Calculated properties

formula, symmetry, system, method, remark, substitution energy E_sub [eV]
Pt-Pd-Ni compound PtPdNi6, P4/mmm, "indium replacing palladium (InPd), 1 out of 4", DFT-r2SCAN, -, -0.2
P2Se, P21/m, "sulfur replacing selenium (SSe), 1 out of 8", DFT (LDA), doubtful: it includes the strain energy of another functional's geometry, -0.4
cesium magnesium cadmium arsenide CsMg2Cd2As3, Pmmm, "mercury replacing cadmium (HgCd), 1 out of 8", PBEsol+D3(BJ), doubtful: it includes the strain energy of another functional's geometry, 0.3
Nb3Au2, I4/mmm, "Fe substituting for Au, 1 in 10", SevenNet-l3i5 (machine-learned potential), -, 0.4
Ge3Si5, P2/m, "phosphorus replacing silicon (PSi) (site 3 of 5), 1 out of 20", SG4, -, 0.2
zirconium tantalum selenide ZrTaSe4, P-3m1, "sulfur replacing selenium (SSe) (next to 3 Ta), 1 out of 16", rVV10, -, -0.5
Sb2STe2, Cm, "bromine replacing sulfur (BrS) (3-fold site), 1 out of 6", DFT (LDA), doubtful: it includes the strain energy of another functional's geometry, -0.4
La-Pt-Ga-Al compound La2Pt4Ga3Al, P-4m2, "barium replacing lanthanum (BaLa), 1 out of 8", DFT-r2SCAN, -, 1.3
stannite Cu2CdSiTe4, -, "bismuth replacing copper (BiCu), 1 out of 8", DFT-HSE06, doubtful: it includes the strain energy of another functional's geometry, 3.5
ScNi2Al2, P4/nmm, "Lu substituting for Sc, 1 in 8", MS-B86bl, doubtful: it includes the strain energy of another functional's geometry, -0.1
HgSnBi2, Fm-3m, "Ga substituting for Sn, 1 in 8", DFT (LDA), doubtful, -0.1
barium lanthanum antimonide BaLa5Sb6, C2/m, "potassium replacing lanthanum (KLa) (site 3 of 3), 1 out of 15", r2SCAN+SOC, doubtful: it includes the strain energy of another functional's geometry, 3.7
SrCu2O3, Pmmn, "Br substituting for O (6-fold site), 1 in 24", MACE-MPA-0 (machine-learned potential), -, 2.9
copper gallium phosphide Cu4GaP10, R3m, "silver replacing copper (AgCu) (6-fold site), 1 out of 8", DFT-HSE06, doubtful: it includes the strain energy of another functional's geometry, 0.2
RbCl, R3m, "Se substituting for Cl (site 2 of 2), 1 in 14", DFT-HSE06, -, 3.2
iron nickel germanide FeNi6Ge, P4/mmm, "manganese replacing iron (MnFe), 1 out of 4", PET-OMat-S (machine-learned potential), -, -0.2
Cs3BP2, C2/c, "tin replacing phosphorus (SnP), 1 out of 8", DFT-r2SCAN, -, 2.3
stibnite Sb2S3, -, "platinum replacing antimony (PtSb) (3-fold site), 1 out of 16", DFT (LDA), doubtful: it includes the strain energy of another functional's geometry, 0.8
HgTeSe2, -, "antimony replacing selenium (SbSe) in a sheet, 1 out of 24", DFT-r2SCAN, -, 0.9
Rh-Al compound RhAl3, P42/mnm, "germanium replacing aluminum (GeAl) (2-fold site), 1 out of 24", PET-OMat-S (machine-learned potential), -, 0.8
Bi2Sb2Te3, R-3m, "lead replacing bismuth (PbBi), 1 out of 8", DFT (LDA), doubtful: it includes the strain energy of another functional's geometry, 0.3
orthorhombic MgSiN2, Pna21, "fluorine replacing nitrogen (FN) (site 2 of 2), 1 out of 16", optB88-vdW, doubtful: it includes the strain energy of another functional's geometry, 0.9
Hg2Zn3S4Se, Cm, "chlorine replacing sulfur (ClS) (site 3 of 4), 1 out of 20", r2SCAN+D3(BJ)-ATM+SOC, doubtful: it includes the strain energy of another functional's geometry, 0.5
Sr3PdP4, Immm, "Ba substituting for Sr (8-fold site), 1 in 12", DFT-r2SCAN, -, 0.0
Ti-Co-Ni-Cu compound TiCoNiCu, F-43m, "rhodium replacing nickel (RhNi), 1 out of 8", DFT-HSE06, -, -1.0
monoclinic InVO4, C2/m, "aluminum replacing indium (Al_In) (site 1 of 2), 1 out of 4", r2SCAN+rVV10, -, -2.9
Cu3Au-type PdCu3, -, "chromium replacing copper (CrCu), 1 out of 24", BEEF-vdW, doubtful: it includes the strain energy of another functional's geometry, 0.6
4Hb-TaS2, P63/mmc, "I substituting for S (site 1 of 2), 1 in 24", r2SCAN+D3(BJ), -, 1.1
tetragonal SiS2, -, "selenium replacing silicon (SeSi), 1 out of 8", DFT-PBEsol, -, 3.7
TaW3S4Se4, Cm, "chlorine replacing selenium (ClSe) (site 4 of 4), 1 out of 8", SevenNet-0 (machine-learned potential), doubtful: it includes the strain energy of another functional's geometry, -0.4
In2GaPAs2, P1, "Ge substituting for P, 1 in 6", PET-OMat-S (machine-learned potential), -, 1.1
α-TiCr2, -, "gallium replacing titanium (GaTi), 1 out of 8", DFT-PBEsol, -, 0.6